First-principles data

At the ωB97M-V//ωB97X-D3(BJ) level, gaseous ZrMeF (name: fluoro(methyl)zirconium) (remark: the singlet is spin-contaminated, so the true gap may differ much; a ground state's spin is unsure) shows an electronic energy difference (singlet minus triplet) of 0.04 eV.

At the scalar-relativistic r²SCAN level, an isolated neutral Se–Xe atom pair (lowest electronic state found, the interaction energy over the bare nuclei's repulsion) (remark: not checked against measurements) shows a Coulomb screening function at an internuclear distance of 2.2 Å of 0.000141, a Coulomb screening function at an internuclear distance of 2.4 Å of 7.93e-05, a Coulomb screening function at an internuclear distance of 2.6 Å of 7.12e-05, a Coulomb screening function at an internuclear distance of 2.8 Å of 4.57e-05, a Coulomb screening function at an internuclear distance of 3 Å of 2.01e-05 and a Coulomb screening function at an internuclear distance of 3.25 Å of 4.55e-06.

At the r2SCAN level, a TiN(001)/a-SiO₂/TiN(001) stack with 1.7 additional O atoms per nm² (interface 2) (remark: one small model of the interface; the same calculation in HSE06 failed its lab check) shows an electron barrier height ΦB,n at the electrode/oxide interface of 2.58 eV.

At the PBE0-D3(BJ)//ωB97X-D3(BJ) level, the gas-phase abstraction Ru(EtCp)(dmpd) + OH → Ru(cyclo[C(CH2CH2)CHCHCHCH])(dmpd) + H2O (dmpd: 2,4-dimethylpentadienyl) (remark: the same calculation in ωB97M-V missed its lab check on activation energies; the saddle lies below the separated products) shows an activation enthalpy ΔH‡ at 298 K for the doublet pathway from isolated reactants of -32.4 kJ mol⁻¹.